First-principles data

r²SCAN ΔSCF on r²SCAN+rVV10 geometries run on fluorinated wurtzite ZnO(10-10), with 11.9 F per nm², surface F atom (bonded to 2 Zn; 0.6 Å below the surface's top heavy atom; one of 4 alike) (remark: its lab check passed, but had no case like this; the surface is metastable, as it has a lower form) finished: F 1s photoelectron peak position on a vacuum-referenced binding-energy scale calibrated with one experimental line = 691.15 eV
HSE06 run on ZnInGaO4 (space group R3m), Li on Ga's site finished: distance between Li and its nearest neighbor O in the -1 charge state = 1.87 Å, Li displacement from the ideal lattice site, charge state -1 = 0.23 Å, distance between Li and its nearest neighbor O in the -2 charge state = 1.99 Å, Li displacement from the ideal lattice site, charge state -2 = 0.01 Å
r²SCAN+rVV10 run on amorphous-phase GeS2, reaction Ge-S + H2O → Ge-OH + H-S of one molecule with one Ge-S bond, one bond chosen as representative, 2.22 Å long, coordination 4 S at the attacked Ge and 2 Ge at the leaving S, angle at that S 100° (remark: not checked against measurements; a learned potential made the glass) finished: ΔE(free molecule + empty glass → pre-reaction complex) = -0.31 eV
r²SCAN on HSE06 geometries run on ordered Hf0.5Zr0.5O2 (space group #7), Sb dopant on a Hf site (Sb_Hf), polar orthorhombic phase, Hf and Zr in alternate (001) planes, charge -2, spin 1/2, about C1 symmetry, nucleus: Zr with 7 O at 2.13 to 2.35 Å, with the most spin (remark: this charge is never the stable one; a lower, rearranged state exists) finished: spin density integrated over the atom's Voronoi cell = 0.275 electrons
rev-vdW-DF2//r²SCAN+rVV10 run on amorphous Ta2O5 with 4.7 OH per nm², reaction O-[C5H13O2Si]* + Hf(NMe2)4 → O-Hf(NMe2)3* + [C5H13O2Si]NMe2 (Hf(NMe2)4 = tetrakis(dimethylamido)hafnium) at a full inhibitor layer of trimethoxy(propyl)silane (bound by Si(nPr)(OMe)3 + H* → SiC5H13O2* + CH4O; 1.6 per nm²), 1.27 nm² cell (remark: not checked against measurements; one patch of a glass that a learned potential made; other bonds change too; the separated products may be too high; the slab has a lower form) finished: net reaction energy with reactants and products at infinite separation = 0.07 eV
scalar-relativistic Hartree-Fock run on free pair of neutral magnesium and silicon atoms, lowest state found, E(AB) − E(A) − E(B) (remark: not checked against measurements) finished: interaction potential at an internuclear distance of 0.1 Å = 12426.8 eV, interaction potential at an internuclear distance of 0.125 Å = 8729.2 eV, interaction potential at an internuclear distance of 0.15 Å = 6445.8 eV, interaction potential at an internuclear distance of 0.2 Å = 3815.4 eV, interaction potential at an internuclear distance of 0.25 Å = 2405.8 eV, interaction potential at an internuclear distance of 0.3 Å = 1597.7 eV
HSE06 on r²SCAN geometries run on amorphous In-Zn oxide (In:Zn = 1:1), O atom (bonded to 4 Zn; 2.96 Å from the defect) at an O vacancy (charge 0; the missing O was bonded to 2 In and 1 Zn; nearest metals In at 1.7 Å, Zn at 1.7 Å, In at 1.8 Å, Zn at 3.4 Å and Zn at 3.5 Å) (remark: such values missed their lab check; a learned potential made the glass) finished: C_Q(¹⁷O) = -1.14 MHz
ωB97M-V//ωB97X-D3(BJ) run on the gas-phase dissociative ionization e⁻ + Ti(SMe)4 → Ti(SMe)3⁺ + SMe + 2 e⁻ (remark: not checked against measurements) finished: thermodynamic threshold energy at 0 K = 9.88 eV
r²SCAN run on NiAl (space group #221), Mn dopant on an Al site (Mn_Al), rich conditions defined by equilibrium with the elemental solids or by vacancy formation energies falling to zero, other intermetallic or compound phases disregarded (remark: not checked against measurements) finished: E_sol(Mn), Ni-rich, μ_Mn = E_bulk(Mn) = -0.55 eV, E_sol(Mn), Al-rich, μ_Mn = E_bulk(Mn) = 0.51 eV
r²SCAN on HSE06 geometries run on o-HfO2 (space group #29), oxygen divacancy (Vac_O–Vac_O), charge +1, spin 1/2, on the O site with 3 Hf at a mean 2.10 Å and the O site with 4 Hf at a mean 2.18 Å, about C1 symmetry, nucleus: Hf with 5 O at 2.03 to 2.22 Å, 3.85 Å from the atom with the most spin (remark: hardly checked against measurements for such a metal; the electron may be partly the host's own; the orbital term is left out, and may be large; the isotropic part lacks core polarization) finished: isotropic hyperfine coupling constant of ¹⁷⁷Hf = 26.2 MHz, ¹⁷⁷Hf dipolar HFC A_dip (A∥ = A_iso + 2A_dip) = 7.35 MHz
B3LYP-D4/C-PCM run on the first intermediate in the aqueous cleavage of the Si-Si bond of SiF3-Si(SiH3)3 (a cluster model of silicon) by water, 3 further explicit waters, in pure water, associative path; at this point: adduct finished: Si–Si distance to the leaving group = 2.348 Å, length of the new Si-O bond = 1.694 Å, angle of the new bond relative to the bond to the leaving group = 123 °
GGA-PBEsol run on Ta (space group #229), surface step with line direction [1-11] on the (110) plane, non-reconstructed (3 2 -1) vicinal slab, 1 ML step height, 6.7 Å terrace width (remark: such dipoles came out smaller than the few measured ones) finished: step dipole moment per repeat unit (positive when it reduces the work function) = 0.330 D
ωB97M-V/SMD//B3LYP-D4 with no outer waters run on [NiF3(H2O)3] dissolved in water, octahedral, S = 1/2 finished: IAO-derived charge on the nickel atom = 1.68 e, average intrinsic atomic orbital (IAO) charge per F ligand = -0.69 e, average H2O ligand charge (IAO) = 0.13 e, most positive H atomic charge (IAO) = 0.447 e, net spin population (α − β) on Ni = 0.92
r²SCAN+rVV10 run on pristine W(110), reaction Zr(NMe2)4 → C8H23N4Zr* + H* (by C-H scission; Zr(NMe2)4 = tetrakis(dimethylamido)zirconium) at a full inhibitor layer of (dimethylamino)trimethylsilane (bound by SiMe3(NMe2) → SiC5H14N* + ½ H2; 2.0 per nm²), less one molecule per cell,, surface cell area 1.48 nm² (remark: other bonds change too) finished: d(C–H) of the reacting pair at the TS = 1.43 Å, d(H–W) of the reacting pair at the TS = 2.64 Å, d(C–W) of the reacting pair at the TS = 2.92 Å
r²SCAN+rVV10 run on substrate-free ZrO2 film 3 cation layers thick, cut parallel to the (211) plane of the antipolar Pbca crystal, Miller indices referred to a 10.1 × 5.3 × 5.1 Å cell, clean surface (remark: not checked against measurements; the k-mesh can miss a band edge) finished: electron affinity E_vac − EC (bulk EC, avg. of both faces) = 3.08 eV
ωB97M-V//ωB97X-D3(BJ) run on the gas-phase reaction MoCl5 + cyclo[OSiH2OSiH2] → Mo(OSiH2OSiH2Cl)Cl4, second reactant: a molecular model of a siloxane ring of two Si; surface modeled: silica finished: Eckart-barrier tunneling enhancement factor at the highest saddle point at 100 °C = 1, Eckart-barrier tunneling enhancement factor at the highest saddle point at 200 °C = 1, Eckart-barrier tunneling enhancement factor at the highest saddle point at 300 °C = 1, Eckart-barrier tunneling enhancement factor at the highest saddle point at 400 °C = 1
HSE06+rVV10 on r²SCAN+rVV10 geometries run on Bi adatom on porous free-standing graphene lacking one six-atom ring, with 6 in-plane O atoms taking the place of the rim atoms (remark: the same calculation in r2SCAN+rVV10 missed its lab check) finished: E_sheet + E_free atom − E_sheet+atom at the most stable site = 0.22 eV, energy at the most stable site relative to an adatom on the pristine sheet = -0.02 eV
r²SCAN+rVV10 run on bare α-quartz SiO2(0001), closed by siloxane bridges, band of the skeletal bend at N bonded to two C and Hf (mixed with the skeletal bend at Hf bonded to three N and O; 3 modes per cell) at the reacting site after the step Hf(NEtMe)4 → Hf(NEtMe)3* + NEtMe*, 1.4 nm² surface cell (remark: not checked against measurements; the product may have lower forms) finished: IR intensity per cell from the dynamic dipole normal to the surface = 12 km/mol
transition-state theory on CCSD(T)//PBE0-D3(BJ) run on gas-phase reaction ZnHI → Zn + HI (remark: not checked against measurements) finished: log10 of the first-order rate coefficient at the high-pressure limit, in s⁻¹, at 200 °C = -14.1, log10 of the first-order rate coefficient at the high-pressure limit, in s⁻¹, at 300 °C = -9.2, log10 of the first-order rate coefficient at the high-pressure limit, in s⁻¹, at 400 °C = -5.7
r²SCAN+rVV10//rev-vdW-DF2 run on CHCN* dissociation into CH* and CN* on Mo(110) (remark: the same calculation in rev-vdW-DF2 missed its lab check) finished: barrier height from the adsorbed reactant to the transition state = 0.45 eV
TASK on r²SCAN+rVV10 geometries run on metal-ferroelectric-metal stack of (001)-oriented P4mm PbTiO3 and Pt(001) electrodes at zero bias, 25 cation planes thick, ending in PbO, fcc Pt strained to fit the film, abrupt single-domain model (remark: not checked against measurements) finished: through-thickness electric field in the film (positive along P, negative against it) = -0.9 MV/cm
r²SCAN on r²SCAN+rVV10 geometries run on freestanding HfO2 membrane with (-111) faces and 6 cation layers, derived from the monoclinic P21/c polymorph, adsorbate-free, 1 Mg substituted for Hf and 1 O removed per 44 Å² cell, Mg one cation layer below the outermost (remark: not checked against measurements) finished: solution energy (taking up rock-salt MgO and giving off monoclinic HfO2) = 1.761 eV per Mg, change in vacuum-level offset upon doping (face nearer the dopants minus far face) = 0.17 eV
LC-ωPBE-D3(BJ)/SMD//B3LYP-D4 with no outer waters run on aqueous conversion of [Cu(H3SiO4)(H2O)5]⁺ (octahedral, doublet, ligand bound by 1 O, protonated at O ×3) to [Cu(H3SiO4)(H2O)3]⁺ (square planar, doublet, ligand bound by 1 O, protonated at O ×3), balanced by liquid water; ligand, in any protonation state: silicate (remark: not checked against measurements) finished: ΔG° at 25 °C = -5.6 kJ mol⁻¹
r²SCAN+rVV10 run on layered hexagonal AlN doped with 25 cat% B, held flat, fully relaxed, single Al36B12N48 SQS finished: Al effective coordination number = 3.7, mean bond distance of Al to its bonded neighbours = 1.873 Å, B effective coordination number = 2.9, mean bond distance of B to its bonded neighbours = 1.508 Å, N effective coordination number = 2.6, mean bond distance of N to its bonded neighbours = 1.685 Å
transition-state theory on r²SCAN+rVV10 run on bare (100) face of TiN, reaction MoCl5 → MoCl4* + Cl* at a full inhibitor layer of acetylacetone (enol) (bound by Hacac → C5H7O2* + ½ H2; 3.4 per nm²), 1.78 nm² surface unit cell, gas-phase pressure of 10 Pa (remark: not checked against measurements; each molecule is taken to wait as the bound ion; the adsorbed precursor is ionized, so this holds only at about one per cell; with estimated vibrations) finished: Arrhenius activation energy Ea with the adsorbed state as initial state, T = 400 °C = 1.01 eV, log10(ν / s⁻¹) of the reaction out of the adsorbed state at 400 °C = 10.8, base-10 logarithm of the unimolecular rate constant from the adsorbed state in s⁻¹ at 400 °C = 3.2, log₁₀ of the forward reaction rate per surface site (s⁻¹) at 400 °C, back reaction ignored = 3.2
r²SCAN+rVV10//rev-vdW-DF2 run on surface reaction SiH3N(C(CH3)(NCH(CH3)2))(CH(CH3)2)(ads) → SiH2N(C(CH3)(NCH(CH3)2))(CH(CH3)2)(ads) + H(ads) on NiSi2(111) (Si termination) (remark: not checked against measurements) finished: reaction energy for separately adsorbed reactants and products = -1.43 eV
HSE06 on r²SCAN geometries (VASP) run on SiC (space group P63mc), B on Si's site at the stacking fault (4,1) on (0001), 4H polytype, Zhdanov numbers counted towards the Si face, charge -1 (remark: not checked against measurements; uncertain by about 0.005 eV from the potential step across the fault) finished: segregation energy (on the site nearest the fault plane, negative if bound, from the bulk's hexagonal site, from the side of the polar fault on which the guest's energy is lower) = -0.013 eV, segregation energy (on the lowest site near the fault, negative if bound, from the bulk's hexagonal site, from the side of the polar fault on which the guest's energy is lower) = -0.058 eV
r²SCAN+rVV10 run on Si(111), with one F on each top Si atom, etch step (*Si)3SiF + F2(g) → (*Si)2SiF2 + *SiF (F2 breaking the Si-Si back bond), 1.15 nm² cell finished: length of the new Si-F bond in the product (shorter of two) = 1.60 Å, length of the new Si-F bond in the product (longer of two) = 1.66 Å
CCSD(T)//ωB97X-D3(BJ) run on gaseous CH2NMe2, name: dimethylaminomethyl radical (remark: the ion is at best metastable) finished: adiabatic electron affinity (AEA) = -0.21 eV
ωB97M-V//PBE0-D3(BJ) run on gas-phase reaction InMe2(NMe2) → InHMe2 + MeN=CH2 (remark: not checked against measurements) finished: one-step enthalpic barrier at 298 K = 142.3 kJ mol⁻¹, single-step Gibbs free energy barrier at 298 K and 1 bar = 142 kJ mol⁻¹, single-step Gibbs free energy barrier at 500 K and 1 bar = 141 kJ mol⁻¹, single-step Gibbs free energy barrier at 700 K and 1 bar = 140 kJ mol⁻¹
harmonic transition-state theory on r²SCAN+rVV10//rev-vdW-DF2 run on the reaction NiF* → Ni* + F* on Ni/Si-terminated NiSi(111) (remark: the same calculation in rev-vdW-DF2 missed its lab check on barriers; no saddle was found on the path) finished: log10 kb (s⁻¹ per site, unit coverages) at 300 °C = 3.8
rev-vdW-DF2 run on Cp-covered Al/Ir-terminated IrAl(110), supercell area of 1.79 nm² finished: work function for an areal density of 0.6 adsorbates per nm² = 4.76 eV, mean net charge per adsorbate from Bader analysis, coverage 0.6 per nm² = -0.37 e, work function for an areal density of 1.1 adsorbates per nm² = 4.42 eV, mean net charge per adsorbate from Bader analysis, coverage 1.1 per nm² = -0.59 e, work function for an areal density of 1.7 adsorbates per nm² = 4.20 eV, mean net charge per adsorbate from Bader analysis, coverage 1.7 per nm² = -0.56 e